DFT-r2SCAN run on Ba3Ir2Ga3 (space group Cmcm) finished: crystal density = 7.72 g/cc, E_hull (compound itself excluded from the hull) = 39 meV per atom, atomisation energy per atom = 4.12 eV/atom, total density of states (TDOS) at EF = 0.58 per eV per atom
DFT-r2SCAN run on Hf2Zr4Fe9Co3 (space group P-3m1) finished: compression modulus = 147 GPa